When monoclinic Y2O2(O2) (No. 12) is calculated with AMSET without the carriers' screening of phonons (r2SCAN's bands fitted to HSE06's, with spin-orbit coupling), the POP share of the total hole scattering rate at 600 K (pure crystal) is 94 %, the AMSET p-type PF_best/PF_worst at 600 K and the optimal doping for the best axis is 6.2, the peak thermoelectric power factor (PF) for holes along the most favorable axis calculated with AMSET at 600 K is 5.6 μW/(cm K²), the AMSET-predicted p-type electrical conductivity at a carrier density of 10¹⁹ cm⁻³ and T = 600 K is 2 S/cm and the hole drift mobility μ computed using AMSET at a carrier density of 10¹⁹ cm⁻³ and 600 K is 1 cm² V⁻¹ s⁻¹.
We ran AMSET without the carriers' screening of phonons (r2SCAN's bands fitted to HSE06's, with spin-orbit coupling) on In2AsP (I-42d) and found that its POP share of the total hole scattering rate at 600 K (pure crystal) is 89 %, its AMSET p-type PF_best/PF_worst at 600 K and the optimal doping for the best axis is 1.1, its peak thermoelectric power factor (PF) for holes along the most favorable axis calculated with AMSET at 600 K is 37.2 μW/(cm K²), its AMSET-predicted p-type electrical conductivity at a carrier density of 10¹⁹ cm⁻³ and T = 600 K is 79 S/cm and its hole drift mobility μ computed using AMSET at a carrier density of 10¹⁹ cm⁻³ and 600 K is 49 cm² V⁻¹ s⁻¹.
We ran AMSET without the carriers' screening of phonons (r2SCAN's bands fitted to HSE06's, with spin-orbit coupling) on Mg3SeS2 (Cc) and found that its POP share of the total hole scattering rate at 600 K (pure crystal) is 81 %, its AMSET p-type PF_best/PF_worst at 600 K and the optimal doping for the best axis is 2.1, its peak thermoelectric power factor (PF) for holes along the most favorable axis calculated with AMSET at 600 K is 5.0 μW/(cm K²), its AMSET-predicted p-type electrical conductivity at a carrier density of 10¹⁹ cm⁻³ and T = 600 K is 2 S/cm and its hole drift mobility μ computed using AMSET at a carrier density of 10¹⁹ cm⁻³ and 600 K is 1 cm² V⁻¹ s⁻¹.
When tetragonal zinc indium tin phosphide ZnIn2SnP4 (No. 121) is calculated with AMSET without the carriers' screening of phonons (r2SCAN's bands fitted to HSE06's, with spin-orbit coupling), the POP share of the total hole scattering rate at 600 K (pure crystal) is 88 %, the AMSET p-type PF_best/PF_worst at 600 K and the optimal doping for the best axis is 1.0, the peak thermoelectric power factor (PF) for holes along the most favorable axis calculated with AMSET at 600 K is 44.3 μW/(cm K²), the AMSET-predicted p-type electrical conductivity at a carrier density of 10¹⁹ cm⁻³ and T = 600 K is 72 S/cm and the hole drift mobility μ computed using AMSET at a carrier density of 10¹⁹ cm⁻³ and 600 K is 45 cm² V⁻¹ s⁻¹.
We ran AMSET without the carriers' screening of phonons (r2SCAN's bands fitted to HSE06's, with spin-orbit coupling) on Na2AuSb (Cmcm) (temperature: 600, bands: hse06, carriers: holes, doping: 19) and found that its POP share of the total hole scattering rate at 600 K (pure crystal) is 95 %, its polar optical phonon scattering rate of holes in the pure crystal at 600 K is 124.7 per ps, its AMSET-predicted p-type electrical conductivity at a carrier density of 10¹⁹ cm⁻³ and T = 600 K is 39 S/cm and its p-type Seebeck coefficient S (10¹⁹ cm⁻³, 600 K, AMSET) is 356 μV/K.
When cubic cadmium beryllium telluride Cd3BeTe4 (No. 215) is calculated with AMSET without the carriers' screening of phonons (r2SCAN's bands fitted to HSE06's, with spin-orbit coupling), the POP share of the total hole scattering rate at 600 K (pure crystal) is 94 %, the AMSET p-type PF_best/PF_worst at 600 K and the optimal doping for the best axis is 1.0, the peak thermoelectric power factor (PF) for holes along the most favorable axis calculated with AMSET at 600 K is 12.4 μW/(cm K²), the AMSET-predicted p-type electrical conductivity at a carrier density of 10¹⁹ cm⁻³ and T = 600 K is 27 S/cm and the hole drift mobility μ computed using AMSET at a carrier density of 10¹⁹ cm⁻³ and 600 K is 17 cm² V⁻¹ s⁻¹.
When cubic rubidium tin sulfide Rb2Sn2S3 (No. 199) is calculated with AMSET without the carriers' screening of phonons (r2SCAN's bands fitted to HSE06's, with spin-orbit coupling), the POP share of the total hole scattering rate at 600 K (pure crystal) is 98 %, the AMSET p-type PF_best/PF_worst at 600 K and the optimal doping for the best axis is 1.0, the peak thermoelectric power factor (PF) for holes along the most favorable axis calculated with AMSET at 600 K is 2.6 μW/(cm K²), the AMSET-predicted p-type electrical conductivity at a carrier density of 10¹⁹ cm⁻³ and T = 600 K is 25 S/cm and the hole drift mobility μ computed using AMSET at a carrier density of 10¹⁹ cm⁻³ and 600 K is 16 cm² V⁻¹ s⁻¹.